Simulation summary

## monoclinic ordered CdS₀.₂₅Se₀.₇₅ (010) in Cm, film 4.3 angstroms in thickness
HSE06@PBE results
E_vac − E_VBM: 6.58 eV

## monoclinic ordered Zr₀.₅Ti₀.₅O₂ in C2/m
DFT (PBE) results
cell volume per atom: 13.1 Å³ per atom

## orthorhombic InAlGa₂Sb₄ in Pmm2
DFT (PBE) results
unit-cell parameter a: 4.464 angstrom
lattice parameter b: 8.941 angstrom
length of lattice vector c: 6.338 angstrom

## orthorhombic SnGeSi₆O₁₆ in Immm
DFT (PBE) results
direction-averaged hole mass mh (harmonic mean): 1.391 m₀

## delta-TiN (001), film 6.3 angstroms in thickness
DFT (LDA) results
vacuum work function: 3.15 eV
measured: TiN (Fm-3m): work function 3.74 eV (approximate value)

## Mg3SSe2 in I-4m2, (100) surface, 6.2 Å film
DFT (r2SCAN) results
electron affinity (EA): 2.91 eV

## hexagonal Hf₂S (10-10) in P6₃/mmc, film 5.9 angstroms in thickness
DFT (PBE) results
surface energy: 2.02 J/m2

## monoclinic HfS₃ in P2₁/m, 2D sheet, 2 monolayers
DFT (LDA) results
direction-averaged hole mass mh (harmonic mean): 0.458 m₀

## monoclinic Mg₂CdZnTeSO₂ in Pm
DFT (PBEsol) results
Hill shear modulus: 11.61 GPa
Hill-averaged Young's modulus: 31.79 GPa
highest Γ-point phonon frequency of the simulation cell: 597.5 cm-1
VRH Poisson's ratio: 0.370
longitudinal wave velocity of the polycrystalline aggregate: 3.461 km s⁻¹
transverse wave speed cT in a polycrystalline solid: 1.574 km s⁻¹

## Pb2SnSe3 in P-3m1, (11-20) surface, 10.7 Å film
r²SCAN+rVV10 results
surface energy: 0.59 J/m2

## tetragonal ordered Mg₀.₂Zn₀.₈O (100) in I-4, film 3.6 angstroms in thickness
DFT (r2SCAN) results
calculated energy band gap: 1.82 eV
measured: Mg0.2Zn0.8O (alloy, wurtzite, P63mc): optical gap 3.75 eV (film, 300 K, nominal composition, Mg fraction 0.1725 by EDX, Tauc plot of absorption)

## reidite (ZrSiO4) in I41/a, neutral Si-on-Zr antisite, 24-atom cell, from the pure elements
DFT (r2SCAN) results
defect formation energy: 6.83 eV